DFT results

Within EAM (force field), TiFePt2 [I4/mmm] is found to have a stiffness matrix element C44 of 90.77 GPa, a VRH Poisson's ratio of 0.371, an isotropic aggregate VP of 4.618 km s⁻¹, a transverse elastic wave velocity in the polycrystal of 2.092 km s⁻¹ and a Debye temperature ΘD from the average sound velocity of 288.9 K.
Within GGA-PBEsol, LaHfNbO6 [P312] is found to have a ΔEf of -3.34 eV/atom.
Within DFT-LDA, ScTe2 [Immm] is found to have a density of states within about 0.2 eV of the Fermi energy of 0.342 states/eV per atom.
YGeSi [Cmcm] was studied in HSE, where its ΔEf equals -0.62 eV/atom.
Within HISS, Ni4Cu3In3 [P2/m] is found to have a density of states within about 0.2 eV of the Fermi energy of 0.342 states/eV per atom.
Within r2SCAN+D3(BJ), C34H54Se2 [P-1] (remark: doubtful: the cell isn't fully relaxed) is found to have a ΔEf of -0.16 eV/atom.
Within HSE06+BSE, H6SeSBr2 [R3m] (biaxial ε∥ = -1%, (0001) plane) is found to have a binding energy E_bind of the lowest momentum-direct exciton of 0.777 eV, an optical gap (lowest bright exciton) of 4.868 eV and an index of refraction at 589 nm (excitons included) of 2.247.
Within HSEsol, InAu2Sb [P4/mmm] (uniaxial strain ε = +1% along [100]) is found to have a calculated electronic band gap of 0.00 eV.
silver copper selenide [P63/mmc] was studied in PET-MAD-S 1.6 (machine-learned potential), where its min. optical phonon freq. at Γ (imag. as negative) equals -26.36 1/cm.
NbAlMo6 [P4/mmm] was studied in SCAN, where its density of states within about 0.2 eV of the Fermi energy equals 0.826 states/eV per atom.
Nb3Ni4 [I4/mmm] was studied in GGA-PBEsol, where its ΔEf equals -0.21 eV/atom.
Within N12, Ag7Cu [R-3m] (remark: doubtful: it includes the strain energy of another functional's geometry) is found to have a ΔEf of 0.03 eV/atom.
InAl2P2Sb [Imm2] was studied in r²SCAN, where its calculated minimum vertical band gap equals 0.971 eV.
Within SevenNet-l3i5 (machine-learned potential), Ni3Si4 [C2/m] is found to have a ΔEf of -0.43 eV/atom.
Rb2NaCoH6 [P-3m1] was studied in rMS-RPBEl, where its strong-absorption edge at α = 10 × 10⁴ cm⁻¹ equals 4.502 eV, its optical reflectance for 589 nm light equals 7.095 %, its refractive index at 589 nm equals 1.726, its optical constant k at λ = 589 nm equals 0.000, its refractive index at 193 nm equals 1.250 and its optical constant k at λ = 193 nm equals 0.549.
Within HISS, AgNi2IO6 [R3] (biaxial ε∥ = +1%, (0001) plane) (remark: not the ground state) is found to have a V/N of 11.6 Å3/atom.
MgZn5STe3Se2 [Pm] was studied in HSE, where its calculated minimum vertical band gap equals 1.967 eV.
TiCoPtAl [P4222] was studied in EAM (force field), where its V/N equals 14.9 Å3/atom.
K2BaSiSe4 [I-42m] was studied in r²SCAN, where its calculated minimum vertical band gap equals 3.009 eV.
Within r²SCAN, Ge3Si [C2/m] is found to have a minimum distance from Si to its nearest neighbors of 2.360 Å and a maximum distance from Si to its first-shell neighbors of 2.420 Å.
SnHg2STe2 [Imm2] was studied in r²SCAN, where its mass per unit volume equals 8.219 g/cm^3, its ⟨dNN⟩ equals 2.874 Å, its lattice constant a equals 4.204 Å, its cell length b equals 6.068 Å, its c-axis length equals 12.78 Å and its average distance from the Hg site to its 6 nearest neighbors equals 3.022 Å.
Within B3PW91, sodium hydroselenide [Cc] is found to have a calculated electronic band gap of 4.04 eV.
Y2Ni4AlGe3 [P-4m2] (+1.5% uniaxial strain along [100]) was studied in r²SCAN, where its density of states within about 0.2 eV of the Fermi energy equals 0.576 states/eV per atom, its E_strain equals 1.746 meV/atom and its uniaxial stress σ (positive in tension) equals 2.212 GPa.
Within r2SCAN+rVV10, MoSn2S4Se2 [C2/m] is found to have a V/N of 23.0 Å3/atom.
Ti3NbC3 [Cmcm] was studied in HISS, where its V/N equals 11.4 Å3/atom.
Within GGA-PBEsol, MoPd3Si2 [P4/mmm] is found to have a bulk modulus of 209 GPa.
Within GGA-PBEsol, In8N3As4Sb [P3m1] is found to have a ΔEf of 0.12 eV/atom.
Within r²SCAN, CuNbO3 [R-3] is found to have a mass per unit volume of 5.973 g/cm^3, a ⟨dNN⟩ of 1.949 Å, a lattice constant a of 5.259 Å, a c-axis length of 14.24 Å and an average distance from the Cu site to its 6 nearest neighbors of 2.242 Å.
Within HSE06+D3, C4H12Br4CuN2 [C2/c] (at 12 GPa) is found to have a calculated electronic band gap of 1.75 eV.
Hf2CoNiSi2Ge2 [P1] (P1 atomic arrangement with 50% mixed pairs) was studied in GGA-PBEsol, where its calculated electronic band gap equals 0.00 eV.
Within optB88-vdW, HfZr2PtAu2Al3 [Amm2] (-1.5% biaxial strain in the (001) plane) is found to have a V/N of 18.0 Å3/atom.
zinc germanium diphosphide [Fdd2] was studied in HSE (remark: doubtful: two programs disagree under PBEsol), where its optical constant k at λ = 589 nm equals 0.001.